Calculated properties

vitreous CaMgSi2O6, reaction Si-O + H2O → Si-OH + H-O of one molecule with one Si-O bond, at one 1.59 Å bond picked as typical, with the attacked Si bonded to 4 O, and the leaving O to 1 Si and 2 Ca at angles of 129° and 130° to the bond, in the product by r2SCAN+rVV10 (remark: a learned potential made the glass; other bonds change too; the attacked bond doesn't fully break) => Bader charge of the attacked Si 3.25 e, Bader charge of the leaving O -1.47 e, Bader charge of the molecule's O -1.48 e, Bader charge of the transferred H 0.63 e
amorphous HfO2 surface with an OH density of 6.7 nm⁻², (cyclopentadienyl)tris(dimethylamido)hafnium adsorbed on a full inhibitor layer of HCOOH (bound by HCOOH + OH* → CHO2* + H2O; 6.7 per nm²), slab cell with a surface area of 1.19 nm² by transition-state theory on r2SCAN+rVV10 (remark: not checked against measurements; one patch of a glass that a learned potential made; with estimated vibrations) => Arrhenius activation energy of molecular desorption (250 °C) 0.94 eV, log10 of the prefactor of molecular desorption in s⁻¹ (250 °C) 19.1, log10 of the rate constant of molecular desorption in s⁻¹ (150 °C) 7.9, log10 of the rate constant of molecular desorption in s⁻¹ (250 °C) 10.1, log10 of the rate constant of molecular desorption in s⁻¹ (350 °C) 11.5
amorphous 2:1:3 indium-gallium-zinc oxide, O atom (bonded to 2 In and 2 Zn; 2.60 Å from the defect) at an O vacancy (charge +2; the missing O was bonded to 1 In, 1 Ga and 2 Zn; nearest metals Zn at 2.1 Å, Zn at 2.1 Å, In at 2.4 Å, Ga at 2.6 Å and In at 3.0 Å) by LAK on r2SCAN geometries (remark: such values missed their lab check; a learned potential made the glass) => quadrupole coupling C_Q of ¹⁷O 1.41 MHz
Mo (Im-3m), under [111] uniaxial compressive stress by r²SCAN => stiffness of the softest long-wavelength acoustic wave (at 8% compressive strain) 83.0 GPa, stiffness of the softest long-wavelength acoustic wave (at 10% compressive strain) 75.8 GPa
AlN(10-10) with NH2 on every surface Al and H on every surface N, one per atom, reaction N-H* + SiMe3(NMe2) → N-SiMe3* + HNMe2 (first ligand exchange), lateral cell area of 0.93 nm² by r2SCAN+rVV10 => length of the new Si-N bond in the product 1.73 Å
CCHCHC(O)CHC(a) → CHCHC(a) + CCHCO(a) on the ruthenium (10-15) surface by harmonic transition-state theory on rev-vdW-DF2 (remark: this method missed its lab check on barriers) => log10 of the forward rate constant in s⁻¹ (200 °C) 8.6, log10 of the forward rate constant in s⁻¹ (300 °C) 9.5, log10 of the forward rate constant in s⁻¹ (400 °C) 10.2, log10 of the backward rate constant in s⁻¹ (300 °C, per site at unit coverages) 5.0
wurtzite Al0.67Sc0.33N with 4.17% Zn and 4.17% Ti on the cation sublattice, σ = 0, single SQS configuration, Al28Sc16Ti2Zn2N48 by r2SCAN+rVV10 => longitudinal sound speed along c at open circuit 8.44 km/s
Ag at the fcc Cu Σ13 (431)[-111] symmetric tilt boundary, A = 0.98 nm² per solute by GGA-PBEsol (remark: only its sign in r2SCAN was checked against measurements) => Rice-Wang change in the work of separation per solute atom (negative if embrittling) (solute at its most stable site on either fracture surface) -0.17 eV